DFT results

Calculations on NbTiWCo in P4mm with r2SCAN-L yield a mean density of states in a window of roughly ±0.4 eV centred on E_F of 0.903 states/eV per atom.
Calculations on Ni2TeS6 in P-31m with DFT-PBEsol yield a mean density of states in a window of roughly ±0.4 eV centred on E_F of 0.541 states/eV per atom, a modulus of rigidity (Hill average) of 28.17 GPa, a Hill Young's modulus E_H of 73.49 GPa, an elastic stiffness constant C11 of 158.5 GPa, an elastic stiffness constant C12 of 53.88 GPa and an elastic stiffness constant C13 of 52.39 GPa.
Calculations on Cu4Ge2Se3S3 in Pmm2 ((1,1) superlattice) with DFT-PBEsol yield a mean density of states in a window of roughly ±0.4 eV centred on E_F of 0.177 states/eV per atom.
With DFT-HSE06, we obtain for PtSnZr2 in Amm2 ((3,3) superlattice) (remark: doubtful: the k-mesh, or the interpolation on it, may be too coarse) a mean density of states in a window of roughly ±0.4 eV centred on E_F of 0.463 states/eV per atom.
With DFT-r2SCAN, we obtain for calcium iridate (CaIrO3) in Cmcm a mean density of states in a window of roughly ±0.4 eV centred on E_F of 0.306 states/eV per atom and a largest atomic spin magnetic moment of 0.512 Bohr magnetons.
With TASK, we obtain for PtFeNb2Ta2 in Cmme ((1,1) superlattice) a mean density of states in a window of roughly ±0.4 eV centred on E_F of 0.850 states/eV per atom.
Calculations on Os2Y in Fd-3m with DFT-PBEsol yield a mean density of states in a window of roughly ±0.4 eV centred on E_F of 0.982 states/eV per atom.
With LDA (VWN), we obtain for CoFeTa2Zr2 in P4212 ((1,1) superlattice) a mean density of states in a window of roughly ±0.4 eV centred on E_F of 1.180 states/eV per atom.
With DFT-HSE06, we obtain for Ba2Pt2InSnGe4 in P4mm (2 + 2 superlattice) a mean density of states in a window of roughly ±0.4 eV centred on E_F of 0.298 states/eV per atom.
With DFT-PBEsol, we obtain for GaLi2Ba in R-3m a mean density of states in a window of roughly ±0.4 eV centred on E_F of 0.721 states/eV per atom.
With optB88-vdW, we obtain for In4TeS in Amm2 a mean density of states in a window of roughly ±0.4 eV centred on E_F of 0.342 states/eV per atom.
With DFT-PBEsol, we obtain for ordered YSn0.5Ge0.5 in Amm2 ((1,1) superlattice) a mean density of states in a window of roughly ±0.4 eV centred on E_F of 0.527 states/eV per atom, a modulus of rigidity (Hill average) of 47.35 GPa, a Hill Young's modulus E_H of 118.3 GPa, a maximum zone-centre vibrational frequency of the computational cell of 197.7 cm^-1, a ν_VRH of 0.249 and a longitudinal wave speed c_L in a polycrystal of 4.743 km s⁻¹.
With PBEsol+SOC, we obtain for RhIrFe2Ti4 in P4/mmm ((1,1) superlattice) a mean density of states in a window of roughly ±0.4 eV centred on E_F of 0.811 states/eV per atom, a largest atomic spin magnetic moment of 1.108 Bohr magnetons and a maximum magnitude of the site-projected orbital moment of 0.013 Bohr magnetons.
Calculations on Al2Os in Pnma with revTPSS yield a mean density of states in a window of roughly ±0.4 eV centred on E_F of 0.359 states/eV per atom.
With DFT-PBEsol, we obtain for FeVMnSi in Pmm2 ((2,2) superlattice) (remark: doubtful) a mean density of states in a window of roughly ±0.4 eV centred on E_F of 1.069 states/eV per atom, a near-E_F spin polarization of 13.57 % and a largest atomic spin magnetic moment of 2.129 Bohr magnetons.
With DFT-HSE06, we obtain for Au4Pd in Immm a mean density of states in a window of roughly ±0.4 eV centred on E_F of 0.237 states/eV per atom.
With DFT-r2SCAN, we obtain for ScNbCN in P-3m1 (4 + 4 superlattice) a mean density of states in a window of roughly ±0.4 eV centred on E_F of 0.277 states/eV per atom.
With revTPSS, we obtain for HfMn2AsP in P4/mmm (1 + 1 superlattice) a mean density of states in a window of roughly ±0.4 eV centred on E_F of 0.800 states/eV per atom.
Calculations on Mg2YGe2 in I4/mmm with DFT-HSE06 yield a mean density of states in a window of roughly ±0.4 eV centred on E_F of 0.341 states/eV per atom.
With MS2, we obtain for Ga2In2N3As in P3m1 a mean density of states in a window of roughly ±0.4 eV centred on E_F of 0.076 states/eV per atom.
With DFT (LDA), we obtain for fluorite-type nickel disilicide a mean density of states in a window of roughly ±0.4 eV centred on E_F of 0.291 states/eV per atom, a modulus of rigidity (Hill average) of 55.66 GPa, a Hill Young's modulus E_H of 149.9 GPa, an elastic stiffness constant C11 of 206.1 GPa, an elastic stiffness constant C12 of 141.6 GPa and an elastic stiffness constant C44 of 80.18 GPa.
With DFT-PBEsol, we obtain for Ta2GaC in R3m a mean density of states in a window of roughly ±0.4 eV centred on E_F of 0.312 states/eV per atom.
Calculations on Mn4Fe in I4/m with DFT-PBEsol yield a mean density of states in a window of roughly ±0.4 eV centred on E_F of 1.578 states/eV per atom, a near-E_F spin polarization of 41.55 % and a largest atomic spin magnetic moment of 2.075 Bohr magnetons.
Calculations on IrGe in P63/mmc with DFT-r2SCAN yield a mean density of states in a window of roughly ±0.4 eV centred on E_F of 0.334 states/eV per atom.